DFT results

| Formula | Space group | Case | measured | Method | Result |
|---|---|---|---|---|---|
| orthorhombic AlBNP | Pmc2$_{1}$, #26 | - | - | GGA-PBEsol | length of lattice vector a 3.222 angstrom; lattice parameter b 5.719 angstrom; c-axis length 5.000 angstrom; ρ$_{calc}$ 2.984 g/cm³; average nearest-neighbor distance ⟨d$_{NN}$⟩ 1.774 angstrom |
| trigonal Ge$_{2}$SbScTe$_{5}$ | P3m1, #156 | biaxially strained by -3% in the (0001) plane | - | rev-vdW-DF2 | length of lattice vector a 4.087 angstrom; c-axis length 17.47 angstrom; ρ$_{calc}$ 6.241 g/cm³; average nearest-neighbor distance ⟨d$_{NN}$⟩ 2.901 angstrom; minimum distance from Te to its nearest neighbors 2.862 angstrom; maximum first-shell Te–neighbour separation r$_{max}$ 3.254 angstrom |
| SSeSn | - | two-dimensional structure | - | DFT-LDA | length of lattice vector a 3.699 angstrom; lattice parameter b 6.386 angstrom; average nearest-neighbor distance ⟨d$_{NN}$⟩ 2.600 angstrom; thickness between the outermost atoms 3.217 angstrom; minimum distance from Se to its nearest neighbors 2.670 angstrom; maximum first-shell Se–neighbour separation r$_{max}$ 2.672 angstrom |
| cubic FeLaO$_{3}$ | Pm$\bar{3}$m, #221 | P = 3 GPa | FeLaO3 (orthorhombic perovskite, Pbnm, Pnma) at ambient pressure: density = 6.705 g/cm³ (powder, XRD Rietveld refinement) | GGA-PBEsol | length of lattice vector a 3.790 angstrom; ρ$_{calc}$ 7.406 g/cm³; average nearest-neighbor distance ⟨d$_{NN}$⟩ 2.052 angstrom; ⟨d⟩ from the Fe site to its 6 NNs 1.895 angstrom |
| MgZnSnGeO6 | R3 | at 4 GPa | - | GGA-PBEsol | length of lattice vector a 5.122 angstrom; c-axis length 13.73 angstrom; ρ$_{calc}$ 6.020 g/cm³; average nearest-neighbor distance ⟨d$_{NN}$⟩ 1.943 angstrom; minimum distance from Mg to its nearest neighbors 2.043 angstrom; maximum first-shell Mg–neighbour separation r$_{max}$ 2.128 angstrom |
| PdAg3 | P-6m2 | - | - | GGA-PBEsol | length of lattice vector a 2.815 angstrom; c-axis length 9.357 angstrom; ρ$_{calc}$ 11.12 g/cm³; average nearest-neighbor distance ⟨d$_{NN}$⟩ 2.810 angstrom |
| monoclinic AlGaN$_{3}$Y | Cm, #8 | ε_[100] = -1.5%, uniaxial | - | GGA-PBE | length of lattice vector a 5.768 angstrom; lattice parameter b 10.32 angstrom; c-axis length 5.249 angstrom; ρ$_{calc}$ 4.838 g/cm³; average nearest-neighbor distance ⟨d$_{NN}$⟩ 1.977 angstrom; minimum distance from Ga to its nearest neighbors 1.936 angstrom |
| trigonal ordered In$_{0.5}$Ga$_{0.25}$Al$_{0.25}$N | P3m1, #156 | biaxially strained by -1.6% in the (0001) plane | - | GGA-PBEsol | length of lattice vector a 3.279 angstrom; c-axis length 22.10 angstrom; ρ$_{calc}$ 6.173 g/cm³; average nearest-neighbor distance ⟨d$_{NN}$⟩ 1.971 angstrom; minimum distance from Ga to its nearest neighbors 1.915 angstrom; maximum first-shell Ga–neighbour separation r$_{max}$ 1.995 angstrom |